Q: What does HSE06 give for AlSO4F in C2/c?
A: The calculated least direct gap is 8.40 eV and the density is 3.05 g/cm³.

Q: What does PBE give for CeFe4Al8 intermetallic in I4/mmm?
A: The net magnetic moment is 0.00 μB per atom.

Q: What does r²SCAN give for Ba2BN2H3 in Cm?
A: The volume is 15.8 Å³ per atom.

Task: estimate the r²SCAN result for CeCd2F8 (cerium cadmium fluoride) in I-42m.
Answer: net magnetic moment 0.00 μB per atom